Task: estimate the r2SCAN meta-GGA result for CaLa2Ni3Pt6 (R-3m).
Answer: electronic DOS at the Fermi energy 0.50 per eV per atom

Q: What does r2SCAN meta-GGA give for the 99Ru Mössbauer spectrum of GdPaRu2 (P4/mmm)?
A: The ruthenium isomer shift referenced to metallic ruthenium is -0.02 mm/s, the Mössbauer quadrupole coupling of ruthenium is -0.13 mm/s, the electric field gradient Vzz at Ru is -1.69 ×10²¹ V/m² and the quadrupole asymmetry parameter for ruthenium is 0.00.